Compound & Symmetry & System & Functional & Remark & WF [eV] \\
\hline
CoFe$_6$ & - & (11-20) slab, parent-cubic {321} orientation, with a thickness of about 10 Å & HSE12s & - & 4.00 \\
HgAs$_2$ & P-3m1 & (11-20)-oriented surface, film 5.5 angstroms in thickness & HSE06 hybrid DFT & - & 4.27 \\
Pd$_3$Sr$_2$ & Cmce & (110)-oriented surface, film 9.7 angstroms in thickness & r2SCAN+D3(BJ)-ATM & - & 3.12 \\
TiCl$_3$ & C2/c & freestanding sheet, 2 layers thick & rVV10 & - & 5.38 \\
Cu$_2$Ag & I4/mmm & (110)-oriented surface, film 3.8 angstroms in thickness & r2SCAN meta-GGA & doubtful & 4.54 \\
AgPd$_5$ & P4/mmm & (101)-oriented surface, film 10.7 angstroms in thickness & HISS & - & 4.89 \\
γ-CuBe & - & (110)-oriented surface, film 3.8 angstroms in thickness & HSE06 hybrid DFT & - & 4.72 \\
CaPtSi & P21/c & (010) surface, 11.5 Å film & GGA-PBEsol & - & 3.56 \\
Al$_2$Ru$_3$Ti & P4/mmm & (101)-oriented surface, film 11.4 angstroms in thickness & r2SCAN+D3(BJ) & - & 4.20 \\
Ga$_2$BaGe$_2$ & P-3m1 & (10-11)-oriented surface, film 13.4 angstroms in thickness & DFT-LDA & - & 3.35 \\
Nb$_3$Ge$_2$ & P4/mbm & (100)-oriented surface, film 13.6 angstroms in thickness & GGA-PBEsol & - & 4.31 \\
HfGe & Fm-3m & (001)-oriented surface, film 21.5 angstroms in thickness & HSE06 hybrid DFT & - & 4.42 \\
Te2As2S & - & Sb substituting for Te (site 1 of 2) in a sheet, 1 in 12 & r2SCAN meta-GGA & doubtful & 5.25 \\
AlZnSc$_2$ & P4/mmm & (110)-oriented surface, film 4.7 angstroms in thickness & mBEEF & - & 3.67 \\
Al$_5$Ta$_4$ & I4/mmm & (100)-oriented surface, film 8.8 angstroms in thickness & GGA-PBEsol & - & 3.98 \\
PtSe$_4$ & P2$_1$/c & freestanding sheet, number of layers: 1 & r2SCAN+D3(BJ)+SOC & - & 5.02 \\
Nb4B2SnGe & P-6m2 & (11-20) surface, 8.2 Å film & GGA-PBEsol & - & 3.98 \\
SnVS$_4$ & Imma & (110)-oriented surface, film 9.8 angstroms in thickness & r2SCAN+rVV10 & - & 5.88 \\
Al$_2$Pd$_8$Sb & C2/m & (100)-oriented surface, film 6.6 angstroms in thickness & HSE03 & - & 4.53 \\
Co$_2$ZrY$_2$ & Immm & (100)-oriented surface, film 3.8 angstroms in thickness & r2SCAN meta-GGA & - & 2.86 \\
AgCa$_2$ & P-62m & (10-10)-oriented surface, film 14.1 angstroms in thickness & r2SCAN+SOC & - & 2.70 \\
CrAuTe$_2$ & R-3m & (11-20)-oriented surface, film 3.9 angstroms in thickness & HSE06 hybrid DFT & - & 5.63 \\
Bi$_2$CoHf$_4$ & I4/mcm & (101)-oriented surface, film 11.5 angstroms in thickness & r2SCAN meta-GGA & - & 3.53 \\
Mg4PdAl & - & (100) film, about 10 Å thick, with Cd for the outermost Mg & MS-B86bl & - & 4.02 \\
Au$_4$PtY$_5$ & P4/mmm & (110)-oriented surface, film 10.0 angstroms in thickness & GGA-PBEsol & - & 3.32 \\
In$_2$Ir & I4/mcm & (101)-oriented surface, film 10.7 angstroms in thickness & HSE06 hybrid DFT & - & 4.35 \\
AlCo$_2$Si$_2$ & P-3m1 & (10-10)-oriented surface, film 13.5 angstroms in thickness & r2SCAN meta-GGA & - & 4.77 \\
GaCoZr$_2$ & P2$_1$/m & (010)-oriented surface, film 11.3 angstroms in thickness & r2SCAN+rVV10 & - & 3.97 \\
Zn$_3$AuMg$_4$ & R-3m & (10-10)-oriented surface, film 5.3 angstroms in thickness & HSE06 hybrid DFT & - & 3.77 \\
Ni5Cu & P4/mmm & (110) surface, 5.2 Å film & r2SCAN meta-GGA & - & 4.92 \\
AgTiZr & P4/nmm & (110)-oriented surface, film 9.8 angstroms in thickness & r2SCAN meta-GGA & - & 4.09 \\
AlCuW & P3$_1$12 & (0001)-oriented surface, film 6.4 angstroms in thickness & GGA-PBEsol & - & 4.60 \\